| compound | space group | system | method | remark | isotropic ¹⁷⁷Hf hyperfine coupling a [MHz] | axial ¹⁷⁷Hf hyperfine coupling b (A∥ = a + 2b) [MHz] |
|---|---|---|---|---|---|---|
| monoclinic hafnium oxide | #14 | aluminum on the hafnium site paired with a fluorine interstitial, charge -1, spin 1/2, about C1 symmetry, nucleus: Hf with 7 O at 2.06 to 2.36 Å and 1 F at 2.20 Å, 2.24 Å from the atom with the most spin | PBEsol on HSE06 geometries | this charge is never the stable one; the isotropic part lacks core polarization | -10.3 | 0.59 |